First-principles data

At the ωB97X-D3(BJ) level, the reactant-side complex in the gas-phase protolytic ligand exchange MoBr4 + HN(CH3)2 → Mo(N(CH3)2)Br3 + HBr (triplet state) shows a H–Br distance (bond formed in the reaction) of 3.05 Å and a Mayer bond order of the new H–Br bond made by the reaction of 0.00.